Q: What does PBEsol on HSE06 geometries give for the carbon–vacancy complex (C_{N}–Vac_{B}) in h-BN (#194) (in the -1 charge state with spin 1/2, roughly C1 point symmetry, at the measured lattice) (remark: a lower, rearranged state exists)?
A: The combined contribution of all boron atoms to the net spin magnetisation is 0.22 electrons, the combined contribution of all carbon atoms to the net spin magnetisation is 0.53 electrons and the combined contribution of all nitrogen atoms to the net spin magnetisation is 0.25 electrons.